* YSb3Se6 [P21/m]: MPB, on r2SCAN+rVV10 with the gap of HSE06 (remark: the shortest wavelength that was tried) shortest anomalous-dispersion wavelength λ_min of a waveguide 1125 nm
* ZrSrGeO5 [#15]: MPB, on r2SCAN with the gap of HSE06 shortest anomalous-dispersion wavelength λ_min of a waveguide 631 nm
* Nb2CaO4 [#57]: MPB, on r2SCAN with the gap of HSE06 shortest anomalous-dispersion wavelength λ_min of a waveguide 777 nm
* Zn5Se4S [I-4]: MPB, on r2SCAN+rVV10 with the gap of HSE06 shortest anomalous-dispersion wavelength λ_min of a waveguide 731 nm
* Cu2MgSiSe4 [Pmn21]: MPB, on r2SCAN+rVV10 with the gap of HSE06 shortest anomalous-dispersion wavelength λ_min of a waveguide 782 nm
* PbSrGeO4 [#19]: MPB, on r2SCAN with the gap of HSE06 shortest anomalous-dispersion wavelength λ_min of a waveguide 710 nm
* hafnon (HfSiO4): MPB, on r2SCAN with the gap of HSE06 shortest anomalous-dispersion wavelength λ_min of a waveguide 505 nm
* Li2CN2 [#139]: MPB, on r2SCAN with the gap of HSE06 shortest anomalous-dispersion wavelength λ_min of a waveguide 700 nm
* Ga3K2 [#139]: MPB, on r2SCAN+rVV10 with the gap of HSE06 (remark: the shortest wavelength that was tried) shortest anomalous-dispersion wavelength λ_min of a waveguide 1880 nm
* Be2SnGeAs4 [I-4]: MPB, on r2SCAN with the gap of HSE06 (remark: the shortest wavelength that was tried) shortest anomalous-dispersion wavelength λ_min of a waveguide 1056 nm
* Mg2CdTe3 [Cmc21]: MPB, on r2SCAN with the gap of HSE06 shortest anomalous-dispersion wavelength λ_min of a waveguide 834 nm
* ordered AgGaTe0.5Se1.5 [#5]: MPB, on r2SCAN with the gap of HSE06 shortest anomalous-dispersion wavelength λ_min of a waveguide 1126 nm